Compound	Space group	System	Method	Remark	Result
CdSnO3	Pnma	(100) surface, 5.6 Å film	HSEsol	-	electron affinity 4.67 eV
monoclinic VSn2Se6	C2/m, No. 12	atomically thin sheet, 2-layer	BEEF-vdW	-	magnetic moment 0.11 μB/atom
La3Au3Zn8	P-1	neutral Zn-on-La antisite (17-fold site), 28-atom cell	PBEsol	-	density of states within about 0.4 eV of the Fermi level 0.487 states/eV per atom
trigonal MgHgZn2Te4	P3m1, No. 156	V_Mg (q = 0) center, periodic cell with 32 atoms	LDA	doubtful	net spin moment of the cell 0.261 μB; largest spin moment on one atom 0.058 μB
HfPd5Zn	P4/mmm	neutral Hf vacancy, 28-atom cell, from the pure elements	HSE06	doubtful: it includes the strain energy of another functional's geometry	formation energy 5.76 eV
monoclinic PbCd3S3Se	Cm, No. 8	V_Pb (q = 0) center (next to 2 S and 2 Se), periodic cell with 32 atoms	TPSSh	-	calculated gap between filled and empty levels 0.000 eV
trigonal Mg2Ga2S2Se3	P-3m1, No. 164	atomically thin sheet, 2-layer	LDA	-	electron effective mass 0.12 m_e
monoclinic MgZn5SSe5	Pm, No. 6	V_Se (q = 0) center (site 3 of 5), 24-atom cell, μ_i = μ_i(pure element)	MS-PBEl	doubtful: it includes the strain energy of another functional's geometry	formation energy 3.71 eV
tetragonal Y2Co2Zn	P4/mbm, No. 127	Al_Zn center, 1/6 substitution	HISS	doubtful: it relaxed to a cell whose proportions differ from the given one's by over 8%	density of states within about 0.4 eV of the Fermi level 0.367 states/eV per atom; spin polarisation near the Fermi level 10.12 %; net spin moment of the cell 10.18 μB; largest spin moment on one atom 1.781 μB
orthorhombic V2MnSi6	C222, No. 21	-	r2SCAN	doubtful: it includes the strain energy of another functional's geometry	formation energy -0.36 eV/atom
orthorhombic TiVO4 (110) surface	Pmma, No. 51	4.0 Å thick film	PBEsol	-	work function 4.13 eV
orthorhombic Ti2TaNbAl10Hg2	Pmm2, No. 25	pair in the far arrangement	BLYP	-	density of states within about 0.4 eV of the Fermi level 0.513 states/eV per atom
tetragonal Mg4Rh3Cu (100) surface	I4/mmm, No. 139	4.4 Å thick film	PBEsol	-	surface energy 1.44 J/m2
Pd	Fm-3m	(111) surface, 17.9 Å film	optB88-vdW	-	density of states within about 0.2 eV of the Fermi level 2.384 states/eV per atom
MgMo2Si2	P4/mbm	(100) surface, 9.9 Å film	HSE06	-	calculated band gap 0.00 eV
orthorhombic BaTiO3 (barium titanium oxide)	C222_1, No. 20	Sr_Ba center (site 1 of 2), 1/6 substitution	r2SCAN	-	substitution energy 0.09 eV
monoclinic Cs3KNiO4	Cm, No. 8	-	PET-OMat-S (machine-learned potential)	-	bulk modulus 21 GPa
orthorhombic Ta7PbW8	Amm2, No. 38	intermediate pair	HSE06	doubtful: it includes the strain energy of another functional's geometry	interaction energy of the pair (negative for attraction) -0.005 eV
triclinic AgBSe2	P-1, No. 2	atomically thin sheet, 2-layer	LDA	-	hole mass (harmonic mean over directions) 1.546 m_e
Mg8SiSn3	Pm-3m	-	PBEsol	-	bulk modulus 46 GPa
monoclinic Ag15HgAl8	C2/m, No. 12	-	r2SCAN	doubtful: the k-mesh, or the interpolation on it, may be too coarse	lattice constant b 11.56 Å
tetragonal SrPtAl2Si	I4mm, No. 107	Sr_i (q = 0) center, 25-atom cell, μ_i = μ_i(pure element)	vdW-DF	doubtful: it includes the strain energy of another functional's geometry	formation energy 6.01 eV
ZnTe	F-43m	As substituting for Zn, 1 in 27	HSE06	doubtful	net spin moment of the cell 1 μB
monoclinic BaFe2F8	C2, No. 5	V_F (q = 0) center (site 2 of 4), periodic cell with 33 atoms	r2SCAN	doubtful: the moment doesn't fit the electron count, so bands are partly filled on this k-mesh	net spin moment of the cell 0.589 μB; largest spin moment on one atom 4.114 μB
monoclinic PdSn4	C2/m, No. 12	Au_Pd center, 1/6 substitution	rev-vdW-DF2	doubtful: it includes the strain energy of another functional's geometry	substitution energy 0.47 eV
tetragonal FeAl2B2	P4/mbm, No. 127	Ge_Al center, 1/16 substitution	r2SCAN	doubtful: it includes the strain energy of another functional's geometry	substitution energy 2.08 eV
Mg2CdTe3	Cc	(010) surface, 20.5 Å film	r2SCAN+D3(BJ)-ATM	-	surface energy 0.42 J/m2
Gd2Pd4SiGe3	Amm2	-	HSE06	-	formation energy -0.96 eV/atom
cubic TiNi4Au	F-43m, No. 216	V_Ni (q = 0) center, 24-atom cell, μ_i = μ_i(pure element)	MACE-MPA-0 (machine-learned potential)	-	formation energy 1.21 eV
rhombohedral CaCuZnAl	R3m, No. 160	V_Ca (q = 0) center, periodic cell with 32 atoms	r2SCAN	-	density of states within about 0.4 eV of the Fermi level 0.368 states/eV per atom
RhNbO4	-	(001) film, about 13 Å thick (on the ordered crystal's own axes)	HISS+SOC	-	calculated band gap 2.73 eV
NaAg2Cl3	I4/mmm	(110) surface, 11.0 Å film	r2SCAN	-	ionization potential 5.71 eV